Calculated properties

crystal  space group  functional  result
Pd9Au2Bi4  P-3m1, No. 164  DFT-r2SCAN  Pd-4d N(E_F) per eV per Pd atom 0.24; Au-5d N(E_F) per eV per Au atom 0.073; Bi-6s N(E_F) per eV per Bi atom 0.035; Bi-6p N(E_F) per eV per Bi atom 0.37
Y3CoSn3  C2/m, No. 12  DFT-r2SCAN  Y-4d N(E_F) per eV per Y atom 0.73; Co-3d N(E_F) per eV per Co atom 0.69; Sn-5s N(E_F) per eV per Sn atom 0.016; Sn-5p N(E_F) per eV per Sn atom 0.26
Ca2NiFeO6  C2/m, No. 12  r2SCAN+U  Ca-3d N(E_F) per eV per Ca atom 0.016; Ni-3d N(E_F) per eV per Ni atom 0.20; Fe-3d N(E_F) per eV per Fe atom 0.13; O-2p N(E_F) per eV per O atom 0.25
Ni2CuGa2  P4/mbm, No. 127  DFT-r2SCAN  Ni-3d N(E_F) per eV per Ni atom 0.59; Cu-3d N(E_F) per eV per Cu atom 0.076; Ga-4s N(E_F) per eV per Ga atom 0.035; Ga-4p N(E_F) per eV per Ga atom 0.28